compound & symmetry & method & σ_abs/V for a small spherical nanoparticle in water at λ = 400–700 nm [μm²/μm³] & σ_abs/V for a small spherical nanoparticle in water at λ = 700–1350 nm [μm²/μm³] \\
\hline
La6ZnGa5 & Immm, No. 71 & r2SCAN meta-GGA & 16 & 3.6 \\